Calculations on HfZr2C2 (C2/c) with DFT (r2SCAN) yield a magnetic moment of 0.00 μB per atom. With DFT (r2SCAN), we obtain for a neutral missing N atom in tetragonal ZrTa2N (No. 129) (under nitrogen-rich conditions) a ΔEf of 3.81 eV. Calculations on Nb2Pt3 (Immm) with r2SCAN+rVV10 yield a modulus of elasticity in shear of 114 GPa and an E-modulus of 298 GPa. With r2SCAN+U, we obtain for triclinic Ni16Sn15MoO48 (No. 1) a modulus of elasticity in shear of 82 GPa and an E-modulus of 215 GPa. With RPBE, we obtain for the (10-10) face of hexagonal Zr2Co12P7 (No. 174) (slab: large) an E_ads(O) from RPBE of -1.464 eV. With r2SCAN+rVV10, we obtain for LaVGe3 (P63/mmc) an elongation of the equilibrium morphology of 1.01, an equilibrium crystal shape (ECS) flatness of 1, a weighted surface energy of the Wulff shape of 1.477 J/m², an energy of formation of a 5 nm nanocrystal of -0.445 eV per atom and a particle sphericity from the Wulff construction of 0.98. With DFT (r2SCAN), we obtain for the (10-11) face of hcp Co (No. 194) a vacuum work function of 4.76 eV. Experimentally, Co (hcp, P63/mmc) has a work function of 5 eV. Calculations on B1 LaP with r2SCAN+rVV10 yield a modulus of elasticity in shear of 49 GPa and an E-modulus of 121 GPa.